Simulation summary

According to r²SCAN, the C54 TiSi2 (113) twin boundary with Mn substituting for Si (1.4 at./nm² of solute, a < b < c) (remark: not checked against measurements) has a segregation energy relative to the equivalent site in bulk TiSi2 (negative if bound), most stable site of -1.70 eV.